Calculated properties

- Pd8InAl2 [C2/m, #12]: r2SCAN meta-GGA mean atomic volume 15.1 Å³/atom
- Ca2BiO2(AsO4) [Cmc2_1, #36], (221) facet: r2SCAN meta-GGA surface energy 0.76 J m⁻²
- BiRuSe [P2_1/c, #14]: r²SCAN+rVV10 mass per unit volume 10.28 g/cm3, E_hull (compound itself excluded from the hull) -43 meV/atom, E_coh 4.30 eV atom⁻¹
- BaPb2H2(CO3)2 [R-3m, #166]: the RPA on parting layers (on PBEsol's orbitals, with r²SCAN+rVV10's spacing and relaxation) RPA interlayer binding energy 18.7 meV/Å^2
- Li2SiF6 [P321, #150]: r²SCAN+rVV10 mean atomic volume 9.4 Å³/atom
- MgBe2Se3 [Cmc2_1, #36]: r²SCAN+rVV10 elastic shear modulus 35 GPa, elastic modulus (E) 91 GPa
- MgNi2F6 [P-31m, #162]: r2SCAN meta-GGA enthalpy of formation -2.77 eV atom⁻¹
- Cr8Ru [I4/mmm, #139]: r²SCAN+rVV10 maximum local magnetic moment 2.43 Bohr magnetons, saturation magnetisation μ_0M_s 0.00 T, magnitude of the spin polarization at the Fermi level 0.00 %, energy by which FM order is favored over the best competing order -232 meV per magnetic atom